product complex of the gas-phase abstraction Cu(P(CH3)3)(acac) + O → Cu(P(CH2)(CH3)2)(acac) + OH, triplet; acac: acetylacetonate / r2SCAN-D4//ωB97X-D3(BJ) (remark: not checked against measurements) / enthalpy at 298 K relative to the separated reactants: -236.8 kJ/mol